Formula & Symmetry & Case & Functional & Result \\
\hline
L10 MnGa & #123 & - & SevenNet-0 (machine-learned potential) & volume 13.5 Å³/atom \\
Na2TaNbS6 & R3 & - & HSE06@PBE & calculated band gap 1.85 eV \\
FeCo$_{2}$(0001) surface & #164 & 12.1 Å film & PBE+D2 & work function 5.06 eV \\
MnCoPd$_{2}$(110) surface & #47 & 8.9 Å film & PBE & net moment 1.65 μB/atom \\